DFT results

crystal & case & theory & result \\
\hline
INT3 of Si-O bond hydrolysis in the SiF3-OSiH3 cluster model of SiO2 in water & 2 further explicit waters, in pure water, associative path; at this point: adduct & B3LYP-D4/C-PCM & Si–O distance to the leaving group 1.854 Å \\
the third transition state in the aqueous cleavage of the Si-O bond of SiF-O at a corner of the prism Si6O9, on the edge between its two triangles, whose other corners bear H (a cluster model of SiO2) by acid hydrolysis with H3O⁺ & 3 further explicit waters, etchant at 1 mol/L, associative path; at this point: H transfer & B3LYP-D4/C-PCM & Si–O distance to the leaving group 1.815 Å; modulus of the imaginary frequency ω_i 375 cm^-1 \\
fifth transition state in the aqueous cleavage of the Si-O bond of SiF3-OZr(OH)3 (a cluster model of a silicate of Zr) by water & 3 further explicit waters, in pure water, associative path; at this point: Si-O breaks & B3LYP-D4/C-PCM & Si–O distance to the leaving group 2.760 Å; modulus of the imaginary frequency ω_i 49 cm^-1 \\
the second intermediate in the aqueous cleavage of the Si-O bond of Si(OH)3-OAs(OH)2 (a cluster model of arsenic-doped oxide) by HF with H3PO4 & 3 further explicit waters, etchant at 1 mol/L, its parts already together, associative path; at this point: adduct & B3LYP-D4/C-PCM & Si–O distance to the leaving group 1.853 Å; length of the new Si-F bond 1.708 Å; bond angle between the newly attached and departing groups 179 deg \\